HSE06 predicts that the H-Y pair (Hᵢ–Y(Zr)) in ZrSiO₄ in I4₁/amd, no. 141 (lowest-energy structure taken separately for each charge) (remark: the pair may not be bound; not checked against measurements) has a lowest eigenvalue of the elastic dipole tensor in charge state -2, with the Fermi level at the VBM (positive for lattice expansion) of 10.5 eV, a middle principal elastic dipole moment at charge -2, Fermi level at VBM (sign convention: positive expands the crystal) of 17.2 eV and a most positive principal value of the elastic dipole tensor for charge state -2, Fermi level pinned at the VBM (positive for an expansive defect) of 25.3 eV.
HSE06-D3(BJ)//r²SCAN+rVV10 gives the reaction Si-H* + InCp → Si-In* + CpH (ligand exchange on a hydrogen-ended surface) on Si(100)-2×1 slab with the dangling bond of every dimer atom saturated by one H (1.18 nm² surface cell) (remark: its k-points omit Γ, so the gap may be too wide) a vacuum-aligned lowest empty level of the slab after reaction and purge of any gaseous product of -3.10 eV.